| compound | symmetry | system | method | result |
|---|---|---|---|---|
| TiPtSiP | P4/nmm | on the lattice of ZrPtSiP | optB88-vdW | electronic density of states near the Fermi level (within about 0.2 eV) 0.521 states/eV per atom |
| monoclinic AgIn | C2/m, no. 12 | under biaxial strain of -1.5% in the (001) plane | r²SCAN+SOC | electronic density of states near the Fermi level (within about 0.2 eV) 0.285 states/eV per atom; mean Fermi speed 12.56 10⁵ m/s; average in-plane normal stress (+ tensile, − compressive) -1.555 GPa |
| tetragonal MnFePt6 | P4/mmm, no. 123 | +1.6% biaxial strain parallel to (100), zero out-of-plane strain | SCAN | electronic density of states near the Fermi level (within about 0.2 eV) 0.601 states/eV per atom; spin polarization near the Fermi level 8.08 %; largest on-site spin moment 4.101 μB |
| TaNb3N4 | P-6m2 | +1.5% biaxial strain in the (10-10) plane | PBE | electronic density of states near the Fermi level (within about 0.2 eV) 0.191 states/eV per atom |